With rev-vdW-DF2//r²SCAN+rVV10, we obtain for the reaction O-H* + TiCl4 → O-TiCl3* + HCl (first ligand exchange) on hydroxyl-terminated α-Al2O3(0001), 15.3 bridging OH per nm² (surface supercell of 1.37 nm²) (remark: r2SCAN+rVV10 missed its lab check on barriers; the path ends above the lowest product, and the step's own rise may be far lower) a ΔE‡_overall, largest rise from any state to a subsequent one, desorption step included of 1.11 eV.
With RPBE//r²SCAN+rVV10, we obtain for the reaction Sn-O-H* + LaCp3 → Sn-O-La(C5H5)2* + CpH (next cycle's ligand exchange; following O-H* + SnCl4 → O-SnCl3* + HCl and then O-SnCl3* + H2O → O-SnCl2(OH)* + HCl and then O-SnCl2(OH)* + H2O → O-SnCl(OH)2* + HCl and then O-SnCl(OH)2* + H2O → O-Sn(OH)3* + HCl; the grafted Sn is bonded to one O and one OH of the surface) on α-cristobalite SiO2(101) with a single-silanol density of 4.9 nm⁻² (simulation cell of area 1.63 nm²) (remark: r2SCAN+rVV10 missed its lab check on barriers; the path ends above the lowest product, and the step's own rise may be far lower; the starting surface has a lower form) an effective activation barrier E_eff (maximum height of any state above any preceding state, desorption included) of 0.82 eV.